cleavage of the Cu(NH2)–NH2 bond in gas-phase Cu(NH2)2 by r²SCAN-D4//ωB97X-D3(BJ) (remark: not checked against measurements; the double hybrid and the other functionals disagree) => bond cleavage energy at 0 K 3.12 eV
single Ag adatom on H-terminated Si(111) (one H per surface Si atom) by HSE06+D3(BJ)//r²SCAN+rVV10 (remark: the same calculation in r2SCAN+rVV10 missed its lab check on metal adatoms; the program warned about an electronic state) => adsorption energy referenced to the isolated gas-phase atom (negative if bound) -0.520 eV
0.25 ML O(hcp)/Ru(0001)-(2×2), surface Ru atom (bonded to H and 9 Ru; 1.2 Å below the adsorbate-free surface's top heavy atom) beside reacted Sn(NMe2)4 (split into C6H18N3Sn (on Ru) and C2H6N (on Ru)), θ = 0.99 nm⁻² by PBEsol ΔSCF on r²SCAN+rVV10 geometries (remark: its lab check passed, but had no case like this; other products may be lower) => Ru 3d5/2 BE (vs. EF, one-point calibration to experiment) 279.63 eV, Ru 3d5/2 binding energy shift relative to the substrate peak -0.36 eV
amorphous mixed oxide of indium, gallium and zinc in the atomic proportions 1:3:6, O atom (of a hydroxyl; neighbours Zn at 2.00 Å (which has 4 O), Zn at 2.12 Å (5 O), Zn at 2.19 Å (5 O); H at 0.990 Å; 0.99 Å from the defect) at interstitial H (charge +1; as a hydroxyl; nearest metals Zn at 2.4 Å, Zn at 2.5 Å, Zn at 2.6 Å, Zn at 2.8 Å and Zn at 2.9 Å) by HSE06 on r²SCAN geometries (remark: such values missed their lab check; a learned potential made the glass; includes a lasting rearrangement of the glass) => ¹⁷O quadrupole coupling constant (C_Q) -4.48 MHz, asymmetry parameter of the nuclear quadrupole interaction 0.04